{"compound": "Sc₄Hf₂Zr", "space_group": "No. 71", "method": "r2SCAN", "Drude plasma energy ħΩ_p [eV]": 2.61, "root-mean-square Fermi velocity [×10⁵ m/s]": 2.79, "λ × ρ0 [×10⁻¹⁶ Ω m²]": 21.5, "lowest plasma frequency ωp [eV]": 1.65, "plasma frequency along the direction where it is highest [eV]": 3.46, "ρλ along the most favorable axis [×10⁻¹⁶ Ω m²]": 13.3}
{"compound": "InAlF₆", "space_group": "No. 148", "method": "r2SCAN", "elastic tensor component C15 [GPa]": -13.3}
{"compound": "NaSn2(AsO4)3", "space_group": "R-3c", "method": "r2SCAN shifted to the HSE06 gap", "ordinary refractive index at 589 nm": 1.69, "refractive index n in the crystallographic c direction at λ = 589 nm": 1.71}
{"compound": "Y(IO₃)₃", "space_group": "No. 14", "method": "r2SCAN", "bulk/shear modulus ratio": 1.13, "longitudinal acoustic velocity [km/s]": 3.42, "shear wave velocity [km/s]": 2.18, "Debye velocity [km/s]": 2.40, "ΘD [K]": 288, "theoretical minimum κL [W m-1 K-1]": 0.70}
{"compound": "Bi12AlO20", "space_group": "I23", "method": "r2SCAN", "Drude plasma energy ħΩ_p [eV]": 1.01, "root-mean-square Fermi velocity [×10⁵ m/s]": 1.23, "λ × ρ0 [×10⁻¹⁶ Ω m²]": 62.5}
{"compound": "HfZr4Rh", "space_group": "C2/m", "method": "r2SCAN", "imaginary part of the interband dielectric function at 3 eV": 16, "imaginary part of the interband dielectric function at 5 eV": 10}
{"compound": "La₄PdSn₃", "space_group": "No. 25", "method": "HSE06", "calculated electronic band gap [eV]": 0.00}
{"compound": "CrPaSiO₆", "space_group": "No. 163", "method": "r2SCAN+U", "Bader partial charge averaged over Cr sites [e]": 1.94, "Bader partial charge averaged over Pa sites [e]": 2.99, "Bader partial charge averaged over Si sites [e]": 3.31, "Bader partial charge averaged over O sites [e]": -1.37}
{"compound": "CaSbF₅", "space_group": "No. 9", "method": "r2SCAN shifted to the HSE06 gap", "refractive index (589 nm, 28° from c)": 1.53, "n(589 nm) at 47° from the a axis": 1.59, "refractive index along the b axis at 589 nm": 1.60}
{"compound": "Y3Mg2Au3Cd", "space_group": "Amm2", "method": "r2SCAN", "dip position in the reflection spectrum [nm]": 740, "dip reflectivity R_dip [%]": 55}
{"compound": "CsNiNpSe3", "space_group": "P21/m", "method": "r2SCAN+rVV10", "size of the spin moment per nickel atom with spin-orbit interaction included [μB]": 1.10, "size of the spin moment per neptunium atom with spin-orbit interaction included [μB]": 3.22, "size of the spin moment per selenium atom with spin-orbit interaction included [μB]": 0.11}
{"compound": "Ca₂GdO₃", "space_group": "No. 164", "method": "r2SCAN", "calcium electric field gradient (Vzz) [×10²¹ V/m²]": -0.14, "asymmetry parameter of the electric field gradient at Ca": 0.94, "absolute value of eQV_zz/h at the calcium nucleus [MHz]": 0.141, "highest NQR transition frequency for Ca [MHz]": 0.027, "gadolinium electric field gradient (Vzz) [×10²¹ V/m²]": -3.55, "asymmetry parameter of the electric field gradient at Gd": 0.18}